According to r2SCAN+rVV10 with HSE06 band edges, the cubic CdF2(110)/bixbyite-type Pr2O3(110) interface (remark: 4f levels left out) has a barrier height for holes going from CdF2 to Pr2O3 of -1.95 eV and a barrier height for electrons going from Pr2O3 to CdF2 of -1.77 eV.